compound	case	method	remark	result
C2* → 2 C* on the Ni/Si-terminated NiSi(111) surface	-	harmonic transition-state theory on rev-vdW-DF2	this method missed its lab check on barriers; the surface itself rearranges	log10 of the backward rate constant in s⁻¹ (300 °C, per site at unit coverages) -0.7
the reaction Ti(N(CH3)2)2Cl* + Al(CH3)3Cl* → Ti(N(CH3)2)2(CH3)Cl* + Al(CH3)2Cl* on Al-terminated Al3Ti(110)	-	harmonic transition-state theory on optB88-vdW//rev-vdW-DF2	the same calculation in rev-vdW-DF2 missed its lab check on barriers; an adsorbate has partly split	log10 of the backward rate constant in s⁻¹ (300 °C, per site at unit coverages) 3.1
the reaction TiBr4* + Si* → TiBr3* + SiBr* on Si-terminated C49-TiSi2(021) (axes a < c < b)	-	harmonic transition-state theory on optB88-vdW//rev-vdW-DF2	the same calculation in rev-vdW-DF2 missed its lab check on barriers; the surface itself rearranges; the path may rise further; only an estimate, as no saddle converged	log10 of the backward rate constant in s⁻¹ (300 °C, per site at unit coverages) 1.0
the reaction C2H2* → CHC* + H* on Al-terminated θ-CuAl2(001) precovered with 13.7 O per nm²	1.46 nm² cell	harmonic transition-state theory on optB88-vdW//rev-vdW-DF2	the same calculation in rev-vdW-DF2 missed its lab check on clean surfaces' barriers; the surface itself rearranges; the layer rearranges into a lower form than its reference; the layer has a lower arrangement that the search missed; counts from the reactant's rearranged layer; may include a further rebuilding of the surface	log10 of the backward rate constant in s⁻¹ (300 °C, per site at unit coverages) -8.2
NH* + O* → OH* + N* on the silicon-terminated (111) surface of NiSi2	-	harmonic transition-state theory on RPBE//rev-vdW-DF2	a lower minimum than the products' lies just after the saddle	log10 of the backward rate constant in s⁻¹ (300 °C, per site at unit coverages) 11.8
the reaction SiH3OC(CH3)(CHC(CH3)(O))* → SiH2OC(CH3)(CHC(CH3)(O))* + H* on Ru/Si-terminated CsCl-type RuSi(110)	-	harmonic transition-state theory on RPBE//rev-vdW-DF2	it probably has a faster way to split	log10 of the backward rate constant in s⁻¹ (300 °C, per site at unit coverages) 10.2; log10 of the reaction probability per collision from the gas (300 °C) -6.8
the reaction OSiO* → SiO* + O* on Al/Ir-terminated IrAl(110)	-	harmonic transition-state theory on r2SCAN+rVV10//rev-vdW-DF2	the same calculation in rev-vdW-DF2 missed its lab check on barriers; a pose that displaces a surface atom is lower	log10 of the backward rate constant in s⁻¹ (300 °C, per site at unit coverages) 7.9
IrH(CO)4 + O → IrH(CO)3 + CO2 reaction with all species adsorbed on Ir(111)	-	harmonic transition-state theory on rev-vdW-DF2	this method missed its lab check on barriers; only an estimate, as no saddle converged; a reactant or product has no intact minimum	log10 of the backward rate constant in s⁻¹ (300 °C, per site at unit coverages) 6.5
BCl2(ads) → BCl(ads) + Cl(ads) on Ru(0001) at a B precoverage of 23.6 nm⁻²	1.02 nm² cell	harmonic transition-state theory on optB88-vdW//rev-vdW-DF2	the same calculation in rev-vdW-DF2 missed its lab check on clean surfaces' barriers; the surface itself rearranges; the layer has a lower arrangement that the search missed; the barrier may be too high, as the path starts above the reactants' lowest state; the layer rearranges into a lower form than its reference; the search may have missed a lower arrangement of the layer	log10 of the backward rate constant in s⁻¹ (300 °C, per site at unit coverages) 1.8
Al* + TaBr5* → AlBr* + TaBr4* on Al-terminated Al3Ta(110)	-	harmonic transition-state theory on RPBE//rev-vdW-DF2	the surface itself rearranges; the saddle has no imaginary mode on a rigid slab; a lower path, on which other bonds change too, may exist; further bonds break past the saddle	log10 of the backward rate constant in s⁻¹ (300 °C, per site at unit coverages) -1.7
AlH3I(ads) → AlH3(ads) + I(ads) on Al-terminated γ-TiAl(110)	-	harmonic transition-state theory on rev-vdW-DF2	this method missed its lab check on barriers	log10 of the backward rate constant in s⁻¹ (300 °C, per site at unit coverages) 11.8
SiI4(ads) → SiI3(ads) + I(ads) on CoSi(100) with mixed Co/Si termination	-	harmonic transition-state theory on optB88-vdW//rev-vdW-DF2	the same calculation in rev-vdW-DF2 missed its lab check on barriers; further bonds break past the saddle	log10 of the backward rate constant in s⁻¹ (300 °C, per site at unit coverages) 11.5; log10 of the reaction probability per collision from the gas (300 °C) 0.0
cyclo[CH2CH2CH2CHCH]* → cyclo[CH2CH2CHCHCH]* + H* on Al/Ni-terminated NiAl(110)	-	harmonic transition-state theory on RPBE//rev-vdW-DF2	-	log10 of the backward rate constant in s⁻¹ (300 °C, per site at unit coverages) 8.6; log10 of the reaction probability per collision from the gas (300 °C) -18.1
SiHCl* → SiH* + Cl* on the Si-terminated tetragonal MoSi2(112) surface	-	harmonic transition-state theory on RPBE//rev-vdW-DF2	the surface itself rearranges	log10 of the backward rate constant in s⁻¹ (300 °C, per site at unit coverages) 6.6
surface reaction Mo(NH)(CO)2(ads) → Mo(CO)2(ads) + NH(ads) on Mo/N-terminated β-Mo2N(001)	-	harmonic transition-state theory on r2SCAN+rVV10//rev-vdW-DF2	the same calculation in rev-vdW-DF2 missed its lab check on barriers; the surface itself rearranges	log10 of the backward rate constant in s⁻¹ (300 °C, per site at unit coverages) 4.1
SiH2F(ads) → SiH2(ads) + F(ads) on Ti5Si3(0001) with mixed Si/Ti termination	-	harmonic transition-state theory on RPBE//rev-vdW-DF2	its magnetic state may differ from rev-vdW-DF2's; the program warned about an electronic state; the barrier may be too low, as DFT didn't follow the whole path	log10 of the backward rate constant in s⁻¹ (300 °C, per site at unit coverages) 5.1
Al(CH3)3Cl + Rh(PF3)2 → Rh(CH3)(PF3)2 + Al(CH3)2Cl reaction with all species adsorbed on Al/Rh-terminated RhAl(110)	-	harmonic transition-state theory on rev-vdW-DF2	this method missed its lab check on barriers; only an estimate, as no saddle converged; further bonds break past the saddle	log10 of the backward rate constant in s⁻¹ (300 °C, per site at unit coverages) 0.9
reaction Al(MeCp)I2* → Al(MeCp)I* + I* on Al/Sc-terminated Al3Sc(111)	-	harmonic transition-state theory on r2SCAN+rVV10//rev-vdW-DF2	the same calculation in rev-vdW-DF2 missed its lab check on barriers; an adsorbate has partly split	log10 of the backward rate constant in s⁻¹ (300 °C, per site at unit coverages) 9.9
the reaction CH3O* → CH3* + O* on Si-terminated PtSi(011) (axes b < a < c)	-	harmonic transition-state theory on rev-vdW-DF2	this method missed its lab check on barriers; the surface itself rearranges	log10 of the backward rate constant in s⁻¹ (300 °C, per site at unit coverages) -10.5
the reaction SiH3Br* → SiH2Br* + H* on Si-terminated TaSi2(10-12)	-	harmonic transition-state theory on RPBE//rev-vdW-DF2	it probably has a faster way to split	log10 of the backward rate constant in s⁻¹ (300 °C, per site at unit coverages) -0.3; log10 of the reaction probability per collision from the gas (300 °C) -12.2
dissociation of adsorbed Mo(CH2CHCHCH2) into adsorbed Mo(CH2CHCCH2) and H on Mo(110)	-	harmonic transition-state theory on r2SCAN+rVV10//rev-vdW-DF2	the same calculation in rev-vdW-DF2 missed its lab check on barriers; a bond is so stretched that an adsorbate may be little more than its pieces	log10 of the backward rate constant in s⁻¹ (300 °C, per site at unit coverages) 3.1
Langmuir–Hinshelwood reaction Si2H6* + F* → SiH3SiH2* + HF* on the Si termination of IrSi(011) (axis convention b < a < c)	-	harmonic transition-state theory on rev-vdW-DF2	this method missed its lab check on barriers; an adsorbate has partly split; the path may rise further; only an estimate, as no saddle converged	log10 of the backward rate constant in s⁻¹ (300 °C, per site at unit coverages) 7.1
elementary step cyclo[CH2CH2CH2CH2CH2]* → cyclo[CH2CH2CH2CH2CH]* + H* on the Rh(111) surface	-	harmonic transition-state theory on RPBE//rev-vdW-DF2	-	log10 of the backward rate constant in s⁻¹ (300 °C, per site at unit coverages) 9.2; log10 of the reaction probability per collision from the gas (300 °C) -12.4
the reaction WOCl4* + SiCl3* → WOCl3* + SiCl4* on Si-terminated tetragonal WSi2(112)	-	harmonic transition-state theory on rev-vdW-DF2	this method missed its lab check on barriers; the surface itself rearranges; a lower path, on which other bonds change too, may exist; the barrier may be far too high, as the path may not begin at the reactant's lowest pose; further bonds break past the saddle	log10 of the backward rate constant in s⁻¹ (300 °C, per site at unit coverages) -5.8